CaPtSi (space group P21/c) / r²SCAN / volume 19.9 Å³ per atom
Sr-Ca-Au-Sn compound Sr₂CaAu₄Sn₃ (space group P4̄m2, no. 115) / r²SCAN / electrons per atom (filled shells, Au 5d) 9.7 / band centre from the Fermi level (filled shells, Au 5d) -4.89 eV / electrons per atom (filled shells, Sn 5s) 1.7 / band centre from the Fermi level (filled shells, Sn 5s) -7.44 eV / electrons per atom (filled shells, Sn 5p) 3.5 / band centre from the Fermi level (filled shells, Sn 5p) -2.67 eV